DFT results

With DFT-PBEsol, we obtain for Ta3Si3C5 (Cm) a mean distance from Si to its 3 nearest neighbours of 1.903 Å.